Calculated properties

Formula  Symmetry  System  Method  Result
Zn$_{3}$CrSe$_{4}$  P$\bar{4}$3m, no. 215  spins alternating (111) planes  DFT-PBEsol  D(E) averaged from about 0.4 eV below to about 0.4 eV above E$_{F}$ 0.484 states/eV per atom; maximum local spin moment 3.151 μB; energy relative to the FM-initialized state 3.76 meV per Cr atom
C$_{10}$H$_{8}$N$_{2}$S  P$\bar{1}$, no. 2  at 3 GPa  r²SCAN+D3(BJ)  lowest zone-center optical phonon frequency (negative if imaginary) 77.01 cm-1
FePtZnCu  I-4m2  -  MACE-MPA-0 (machine-learned potential)  bulk modulus B 165 GPa
BiInSnTe$_{4}$  -  2D form, +3% uniaxial strain along a shortest lattice vector, other dimensions held  DFT-PBEsol  computed electronic band gap 0.29 eV
GaCoNiV  F$\bar{4}$3m, no. 216  -  N12  V/N 11.6 Å³/atom
Zr3NbTi2Ge4  Amm2  -  DFT (r2SCAN)  D(E) averaged from about 0.2 eV below to about 0.2 eV above E$_{F}$ 0.745 states/eV per atom
Sn$_{4}$AgPt$_{3}$Ba$_{2}$  P$\bar{4}$m2, no. 115  -  DFT (r2SCAN)  D(E) averaged from about 0.2 eV below to about 0.2 eV above E$_{F}$ 0.467 states/eV per atom
Ta$_{2}$TiSiC$_{4}$  R3m, no. 160  -  SevenNet-l3i5 (machine-learned potential)  bulk modulus B 256 GPa
bcc Mo  -  +1.2% uniaxial strain along [001]  DFT-PBEsol  D(E) averaged from about 0.2 eV below to about 0.2 eV above E$_{F}$ 0.620 states/eV per atom; average v$_{F}$ 7.992 10⁵ m/s; strain energy per atom 2.898 meV per atom; uniaxial normal stress (compression negative) 5.101 GPa
PbGe$_{3}$C$_{2}$  P3m1, no. 156  -1.5% biaxial strain in the (11-20) plane  DFT (r2SCAN)  D(E) averaged from about 0.2 eV below to about 0.2 eV above E$_{F}$ 0.100 states/eV per atom; strain energy per atom 5.487 meV per atom; average in-plane stress (tensile positive) -3.187 GPa
HgMg$_{4}$S$_{2}$Te$_{3}$  Cm, no. 8  -  MACE-MPA-0 (machine-learned potential)  V/N 30.5 Å³/atom
MgLa3N  Pmmm  -3% biaxial strain in the (010) plane  WC  D(E) averaged from about 0.2 eV below to about 0.2 eV above E$_{F}$ 1.069 states/eV per atom